DFT results

Ga5NAs2Sb2 (R3m) by r²SCAN+SOC (remark: doubtful: it includes the strain energy of another functional's geometry) => ΔHf -0.11 eV/atom